Computed values

DFT-r2SCAN predicts that F incorporated on the O sublattice in α-quartz silicon dioxide (P3221) (charge -1, atom: F with 1 Si at 1.72 Å, part of the defect) has a QTAIM atomic charge of F in the ground state of -0.89 e.

DFT-HSE06 predicts that V_O + 2 N (replacing 2 O beside the vacancy) near the a-InGaZnO4/a-SiO2 interface (model no. 2) (6.6 Å into the amorphous InGaZnO4 from interface 1) (remark: one site in one model; this method missed its lab check) has a 14N isotropic hyperfine interaction at the main spin-bearing atom, charge state +1 of 29.8 MHz.

optB88-vdW//r2SCAN+rVV10 gives the reaction SiMe3(NMe2) → SiMe3* + NMe2* (with further changes of bonds; SiMe3(NMe2) = (dimethylamino)trimethylsilane) on amorphous HfO2 surface bearing 6.7 OH groups per nm² (1.19 nm² cell) (remark: not checked against measurements; one patch of a glass that a learned potential made; other bonds change too) a reaction energy before product desorption, relative to the separated reactants, with the surface annealed of -1.43 eV.

RPBE//r2SCAN+rVV10 predicts that the reaction SiH4(g) → SiH3* + H* (dissociative adsorption; SiH3 goes to the As atom and H to the Ga atom) at two top atoms that surface each other across a trough (bare Ga and bare As) on unpassivated clean GaAs(110) surface (1.35 nm² cell) (remark: r2SCAN+rVV10 missed its lab check on barriers) has a ΔE‡ (from the adsorbed state) of 0.85 eV, a transition-state energy relative to the separated reactants of 1.01 eV, a reverse barrier height Eb,rev of 0.63 eV and a ΔE‡_overall, largest rise from any state to a subsequent one of 1.01 eV.

optB88-vdW//rev-vdW-DF2 gives the reaction Ta(N(CH3)2)2(NH)* → Ta(HN(CH3)2)(N(CH3)2)N* on N-terminated ε-TaN(10-11) (remark: this method puts whole depositions too far uphill) a ΔrE for separately adsorbed species of 0.52 eV.

PBE0-D3(BJ)/SMD//B3LYP-D4 predicts that the reaction in which H2O2 in water oxidizes the gallium–antimony bond of the GaSb model cluster Ga(OH)2(H2O)-SbH2 (3 further explicit waters, etchant at 1 mol/L, multistep oxidation) (remark: this method missed its lab check; B3LYP-D4 and ωB97M-V disagree, so the saddle may be misplaced; the metal has fewer neighbors than in many solids, so may react far more easily than its film; the metal may hold too few waters; ωB97M-V's barriers on metals are below measured ones) has a Gibbs free energy barrier at 25 °C (largest rise from the reactants or any preceding minimum) of 94.7 kJ/mol and a decadic logarithm of the Eyring–Polanyi rate per bond in s⁻¹ at 25 °C with etchant at 1 mol dm⁻³ of -3.8.

HSE06 (partly with r2SCAN force constants) + T-matrix and Boltzmann transport predicts that H incorporated on the Sb sublattice in aluminum antimonide (charge -2, H relaxed off the site, like an interstitial beside a vacancy, no free-carrier scattering, 1e20 defects/cm³) (remark: the same calculation in r2SCAN missed its lab check on dopants that give free carriers; the defect's scattering is probably a little low; from a small supercell, whose images affect the defect strongly; rough, as an atom is too loosely held to be harmonic) has a lattice thermal conductivity κL at room temperature for a boundary mean free path of 20 nm of 3.30 W/m·K, a lattice thermal conductivity κL at room temperature for a boundary mean free path of 100 nm of 4.90 W/m·K and a lattice thermal conductivity κL at room temperature for a boundary mean free path of 1000 nm of 5.79 W/m·K.

PBE0-D3(BJ)//ωB97X-D3(BJ) gives the gas-phase electron-impact dissociative ionization e + TaCl5(AsH3) → TaCl5⁺ + AsH3 + 2e (remark: not checked against measurements) a thermodynamic energy threshold E_thr at 0 K of 10.65 eV.

DD-RSH-CAM gives B incorporated on the Ba sublattice in tetragonal perovskite barium titanium oxide (remark: the perfect host is probably unstable at 0 K) a closest boron–oxygen distance, charge state +1 of 1.37 angstrom, a displacement of B from the lattice site in charge state +1 of 1.73 angstrom, a closest boron–oxygen distance, charge state 0 of 1.37 angstrom and a displacement of B from the lattice site in charge state 0 of 1.72 angstrom.

LAK + Landauer transport predicts that C at the Σ3 (111)[1-10] STGB in bcc W (interstitial, 1.44 solute atoms per nm²) (remark: the same calculation in r2SCAN missed its lab check on pure metals' clean boundaries; may not be converged) has a change in specific resistance relative to the clean grain boundary of -0.11 fΩ m², a resistance-area product of 1.56 fΩ m², an average reflection probability R of 53.5 % and an area-normalised Landauer conductance, G/A of 0.3425 ×10¹⁵ S/m².

PBE0-D3(BJ)//ωB97X-D3(BJ) gives the gas-phase dissociative ionization e⁻ + MnMe(CO)2 → Mn(CO)2 + CH3⁺ + 2 e⁻ (remark: not checked against measurements) a thermodynamic energy threshold E_thr at 0 K of 12.03 eV.

PBEsol ΔSCF on r2SCAN geometries gives the complex formed by a vacant Si site and the H interstitial in β-silicon nitride (P63/m) (charge -3, atom: N with 1 H at 1.03 Å and 2 Si at 1.68 Å, 1.0 Å from the defect) (remark: such values missed their lab check) a N 1s core-level shift relative to the same site in the perfect crystal of -1.77 eV and a N 1s XPS chemical shift vs. the mean of all nitrogen sites in the defect-free crystal of -2.05 eV.

ωB97M-V//ωB97X-D3(BJ) gives the gas-phase dissociative electron attachment e⁻ + Ga(acac)2 → Ga(acac)⁻ + acac (acac: acetylacetonato) (remark: not checked against measurements) a thermodynamic energy threshold E_thr at 0 K of 1.62 eV.

scalar-relativistic MP2 predicts that a neutral Be atom interacting with a neutral Ar atom in vacuum (lowest electronic state found, relative to the separate atoms) (remark: not checked against measurements) has a potential energy of interaction with the atoms 2.2 Å apart of 0.883 eV, a potential energy of interaction with the atoms 2.4 Å apart of 0.577 eV, a potential energy of interaction with the atoms 2.6 Å apart of 0.359 eV, a potential energy of interaction with the atoms 2.8 Å apart of 0.212 eV, a potential energy of interaction with the atoms 3 Å apart of 0.116 eV and a potential energy of interaction with the atoms 3.25 Å apart of 0.047 eV.

DFT-HSE06 predicts that the complex formed by Cu incorporated on the Zn sublattice and a vacant Zn site in zinc(II) oxide (charge -1, spin 1, about Cs symmetry, nucleus: O with 1 Cu at 1.93 Å and 3 Zn at 1.96 to 2.00 Å, 1.93 Å from the atom with the most spin) has a ¹⁷O A-tensor eigenvalue of smallest magnitude of 1.16 MHz, a ¹⁷O A-tensor eigenvalue of intermediate magnitude of -7.14 MHz, a ¹⁷O HFC principal value Aii (greatest in magnitude) of -13.6 MHz and a core contribution to the ¹⁷O Fermi contact term of 6.34 MHz.

RPBE//rev-vdW-DF2 predicts that Ni(CH3CH(CH3)NC(CH2)NCH(CH3)CH3)(iPr-amd) adsorbed on Si-terminated NiSi2(111) (iPr-amd: N,N'-diisopropylacetamidinate) (remark: the same calculation in rev-vdW-DF2 missed its lab check) has a formation energy relative to Ni(s), CH4(g), NH3(g) and H2(g) of 18.64 eV.

r2SCAN+rVV10 gives ZnEt2 adsorbed on Ru(0001), with a quarter layer of O in hcp hollows (2×2) (coverage 0.57 per nm², intact) (remark: at best metastable, as a reacted form is lower in r2SCAN+rVV10) a net Bader charge of the adsorbate of 0.13 e and an adsorption-induced work function change of -0.43 eV.

LC-ωPBE-D3(BJ)/SMD//B3LYP-D4 gives aqueous-phase Si–C scission by HF in the Si(OH)3-CH2SiH3 cluster model of SiC or SiCO (no further explicit waters, etchant at 1 mol/L, an alternative to the lowest path found, direct path with no adduct) (remark: this method missed its lab check) a Gibbs free energy barrier at 25 °C (largest rise from the reactants or any preceding minimum) of 161.0 kJ/mol.

RPBE ΔSCF on r2SCAN+rVV10 geometries predicts that a surface Mo atom (bonded to H, O and 10 Mo; 1.1 Å below the adsorbate-free surface's top heavy atom) beside reacted acetylacetone (enol) (split into C5H7O2 (on Mo) and H (on Mo)) on O-covered Mo(110) (0.50 ML, threefold sites, 2×1) (coverage 0.89 per nm²) (remark: its lab check passed, but had no case like this; other products may be lower) has a Mo 3d5/2 core-level binding energy relative to EF (calibrated against one experimental peak) of 228.08 eV and a Mo 3d5/2 core-level shift with respect to the substrate line of 0.19 eV.

DFT (LDA) predicts that ZrO2:(Y,Nb) in the polar Pca2₁ phase, on 6.25% and 6.25% of cation sites respectively ((001) film at -2% biaxial strain, one quasi-random Zr28Y2Nb2O64 cell, uniform polarization reversal with the polar and spacer layers swapping roles) (remark: the same calculation in r2SCAN+rVV10 missed its lab check; real films switch at far lower fields) has a homogeneous-switching coercive field from the path's steepest slope, forward of 8.7 MV/cm and an Ec,int from the path's maximum slope, backward direction of 9.8 MV/cm.

PBEsol on r2SCAN+rVV10 geometries predicts that a free-standing (01-12)-cut membrane of corundum-structured Ga2O3 (R-3c) comprising 8 cationic layers (indexed on a 5.0 × 5.0 × 13.4 Å cell, with 1 HF taken up on each face per 27 Å² cell) (remark: not checked against measurements) has a surface formation energy (mean of both faces, relative to the crystal and free HF at 0 K) of 0.38 J/m^2, an energy relative to the bulk β (C2/m) phase and free HF at 0 K of 104.4 meV per cation, an energy of the crystal that it was cut from relative to the bulk β (C2/m) phase of 24.7 meV per cation and an adsorption energy per HF relative to the bare film (negative if favorable) of -1.673 eV.

binary-encounter-Bethe (BEB) theory on Hartree-Fock orbitals with an ωB97M-V threshold predicts that gaseous CHF2Br (name: bromodifluoromethane) (remark: not checked against measurements) has a total electron-impact ionization cross section at 100 eV of 7.36 Å², a total electron-impact ionization cross section at 200 eV of 6.18 Å², a total electron-impact ionization cross section at 500 eV of 3.82 Å² and a total electron-impact ionization cross section at 1000 eV of 2.37 Å².

DFT-r2SCAN gives antipolar orthorhombic (Pbca) HfO2 with Fe on 6.25% of the cation sites and compensating vacancies on 1.56% of the O sites (stress-free, one quasi-random Hf30Fe2O63 cell) (remark: not checked against measurements) a relative energy with respect to the ferroelectric Pca2_1 phase of -9.1 meV per formula unit.

r2SCAN+rVV10 gives B3-type GaN with cation-site occupancies of 4.17% Ca and 2.08% Ta (stress-free, one quasi-random Ga45Ca2TaN48 cell) a V per cation of 23.20 Å^3.

RPBE + Boltzmann transport predicts that S phase (Al2CuMg) (remark: the same calculation in r2SCAN missed its lab check) has a ρa(673 K), phonon-limited of 14.6 μΩ·cm, an electrical resistivity due to phonon scattering at 673 K, current along b of 22.6 μΩ·cm, a phonon-limited electrical resistivity along c at 673 K of 13.6 μΩ·cm and a direction-averaged phonon-limited resistivity at 673 K of 16.1 μΩ·cm.

r2SCAN+rVV10 predicts that a 5-layer stack of WSe2 in AbA BcB CaC BcB CaC stacking (sites lettered from the bottom, anions in capitals) has a lattice constant (fixed at the monolayer value) of 3.303 angstrom, an electrostatic potential difference (vacuum above minus vacuum below) of -96.6 mV and an out-of-plane 2D polarization (positive upward) of -0.855 pC/m.

PBEsol (partly with r2SCAN force constants) + T-matrix and Boltzmann transport gives a substitutional Al atom in silicon (charge -1, no free-carrier scattering, 1e20 defects/cm³) (remark: the same calculation in r2SCAN missed its lab check on dopants that give free carriers) an avg. phonon-defect relaxation rate 1/τ_def (f = 1 THz) of 0.030 ns⁻¹, an avg. phonon-defect relaxation rate 1/τ_def (f = 1.5 THz) of 0.16 ns⁻¹, an avg. phonon-defect relaxation rate 1/τ_def (f = 2 THz) of 0.60 ns⁻¹, an avg. phonon-defect relaxation rate 1/τ_def (f = 3 THz) of 22 ns⁻¹, an avg. phonon-defect relaxation rate 1/τ_def (f = 4 THz) of 77 ns⁻¹ and an avg. phonon-defect relaxation rate 1/τ_def (f = 6 THz) of 43 ns⁻¹.

HISS predicts that interstitial H in non-crystalline In-Ga oxide of metal ratio In:Ga = 2:1 (180-atom sample no. 2, Fermi level at the conduction band minimum, against ½H2) (remark: a learned potential made the glass; not checked against measurements) has a formation energy of the most favorable site in the +1 charge state of -0.69 eV and a formation energy at the most stable site in charge state -1 (hydride only at charge -1) of 0.64 eV.

r2SCAN+rVV10 predicts that Lu-substituted wurtzite GaN (4.17% cation-site substitution) (stress-free, one quasi-random Ga46Lu2N48 cell, single domain) (remark: this method missed its lab check) has a piezoelectric strain constant d33 of 3.3 pm/V, a piezoelectric strain constant d31 of -1.6 pm/V, a piezoelectric strain constant d15 of -3.4 pm/V and a clamped-film piezoelectric coefficient d33,f along c of 2.34 pm/V.

LAK predicts that a TiN(001)/a-ZrO2/TiN(001) stack (interface 2) (remark: one small model of the interface; the same calculation in HSE06 failed its lab check on electron barriers) has a hole barrier Φh (EF to oxide VBM) of 3.51 eV.

r2SCAN+rVV10 gives Bi single atom on defective free-standing 1H-WS2 monolayer with one missing W atom (where it lands) a Bader charge of Bi of 1.17 e, a Hirshfeld spin moment of Bi of 0.09 μB, a total spin magnetic moment of 3 μB and a nearest-neighbor Bi–S distance of 2.50 angstrom.

HSE06 on r2SCAN+rVV10 geometries gives ZrO2 (polar orthorhombic Pca2₁) doped with Ca on 3.12% of the cation sublattice and charge-balanced by vacancies on 1.56% of O sites (clamped to the polar phase's (001) plane at +1% biaxial strain, in its own lowest orientation, one quasi-random Zr31CaO63 cell) (remark: not checked against measurements) a total energy difference with respect to the Pca2_1 ferroelectric film of -6.0 meV per formula unit.